Compound  Symmetry  Case  Functional  Calculated largest energy gap near the Fermi level [eV]  Calculated highest occupied to lowest unoccupied eigenvalue gap [eV]
Hg3Cd3MgTe7  Cm  -  HSE06  0.768  0.768
Zn7Se5Te2  R3m  P_Se defect (site 2 of 5), 1/15 substitution  LDA  0.407  0.000